{"compound": "unsupported 2-cation-layer HfO2 (111) slab cleaved from the monoclinic P21/c phase", "system": "with 4 adsorbed H2O per face in a 49 Å² surface unit cell", "method": "HSE06 on r2SCAN+rVV10 geometries", "remark": "not checked against measurements; sensitive to the arrangement of H; the k-mesh can miss a band edge", "ionisation energy (mean of both faces) [eV]": 7.21, "electron affinity (mean of both faces) [eV]": 1.08, "calculated band gap (counting any surface states) [eV]": 6.14}
{"compound": "T-phase (P42/nmc) Hf0.5Zr0.5O2 (110) film with 12 layers of metal ions and vacuum on both sides", "system": "hkl relative to a 3.6 Å × 3.6 Å × 5.2 Å cell, alternating Hf and Zr cation planes, unpassivated", "method": "one-shot HSE06 on r2SCAN+rVV10 orbitals and geometries", "remark": "not checked against measurements; it may have no barrier to the lower form; only metastable; the k-mesh can miss a band edge", "ionisation energy (face with the higher vacuum level) [eV]": 8.30, "ionisation energy (face with the lower vacuum level) [eV]": 8.10, "electron affinity (face with the higher vacuum level) [eV]": 3.10, "electron affinity (face with the lower vacuum level) [eV]": 2.90, "calculated band gap (counting any surface states) [eV]": 5.19}
{"compound": "a free-standing (111) film of 3 cation layers cut from polar orthorhombic (Pca21) ZrO2", "system": "polar axis c, with 1 × (F⁻ added on the positive face and O replaced by F on the negative face) per 46 Å² cell", "method": "HSE06 on r2SCAN+rVV10 geometries", "remark": "not checked against measurements; the k-mesh can miss a band edge", "ionisation energy (polarization's positive face) [eV]": 8.07, "ionisation energy (polarization's negative face) [eV]": 7.70, "electron affinity (polarization's positive face) [eV]": 2.72, "electron affinity (polarization's negative face) [eV]": 2.35, "calculated band gap (counting any surface states) [eV]": 5.35}